Compound & Symmetry & Case & Functional & Remark & Substitution energy E$_{sub}$ [eV] \\
\hline
RuAl & P4/mmm & Au atom occupying a Ru lattice site (Au$_{\mathrm{Ru}}$), under +3% of biaxial strain in the (001) plane, 1 in 16 & PET-MAD-S 1.6 (machine-learned potential) & - & -0.4 \\
Co3NiGeSi3 & R3 & Ga substituting for Ge, 1 in 4 & vdW-DF-cx & doubtful: it includes the strain energy of another functional's geometry & -0.6 \\
YScInN$_{3}$ & Imm2 & Sn atom occupying an In lattice site (Sn$_{\mathrm{In}}$), 1 in 9 & DFT-PBEsol & doubtful: it includes the strain energy of another functional's geometry & 0.7 \\
CdHgZnTe3 & P3m1 & Ga substituting for Hg, under -2.4% of biaxial strain in the (0001) plane (on the ordered crystal's own axes), 1 in 4 & DFT-PBEsol & - & 0.2 \\
LaGaO$_{3}$ & Imma & Ti atom occupying a La lattice site (Ti$_{\mathrm{La}}$), 1 in 6 & DFT-PBEsol & - & 3.6 \\
BC$_{2}$N & P222$_{1}$ & O atom occupying a N lattice site (O$_{\mathrm{N}}$), under -0.8% of biaxial strain in the (010) plane, 1 in 8 & DFT-r2SCAN & - & 1.3 \\
Ge$_{3}$Si$_{3}$N$_{8}$ & R$\bar{3}$m & In atom occupying a Si lattice site (In$_{\mathrm{Si}}$), 1 in 6 & DFT-PBE & doubtful: it includes the strain energy of another functional's geometry & 6.1 \\
TaW$_{2}$MoN$_{4}$ & P$\bar{3}$m1 & Nb atom occupying a Ta lattice site (Nb$_{\mathrm{Ta}}$), 1 in 4 & DFT-r2SCAN & - & -0.3 \\
TiNbAl$_{6}$ & Cmmm & vanadium atom occupying a Nb lattice site, 1 in 4 & DFT-PBEsol & - & 0.6 \\
LaBi$_{2}$FeO$_{6}$ & R3 & Cd atom occupying a Bi lattice site (Cd$_{\mathrm{Bi}}$) (6-fold site), 1 in 6 & DFT-r2SCAN & doubtful: it includes the strain energy of another functional's geometry & 0.8 \\
TaSnSe$_{4}$ & P$\bar{3}$m1 & Zr atom occupying a Ta lattice site (Zr$_{\mathrm{Ta}}$), 1 in 4 & PBE+D3(BJ) & doubtful & -1.9 \\
1T-VS$_{2}$ & P$\bar{3}$m1 & P atom occupying a S lattice site (P$_{\mathrm{S}}$), 1 in 18 & PBE+D3(BJ) & - & 1.3 \\
TiPtSe$_{4}$ & P$\bar{3}$m1 & Sb atom occupying a Ti lattice site (Sb$_{\mathrm{Ti}}$), 1 in 4 & PET-MAD-S 1.6 (machine-learned potential) & doubtful: it includes the strain energy of another functional's geometry & 3.3 \\
B$_{12}$AsP & R3m & C atom occupying a B lattice site (C$_{\mathrm{B}}$) (site 1 of 4), 1 in 48 & r2SCAN+D3(BJ) & doubtful: it includes the strain energy of another functional's geometry & 3.1 \\
Cd$_{5}$STe$_{4}$ & Cm & In atom occupying a Cd lattice site (In$_{\mathrm{Cd}}$) (site 4 of 5), 1 in 15 & DFT-PBE & doubtful & 0.7 \\
InGaTe2 & R-3m & Zn substituting for In, 1 in 7 & DFT-r2SCAN & doubtful: it includes the strain energy of another functional's geometry & 0.3 \\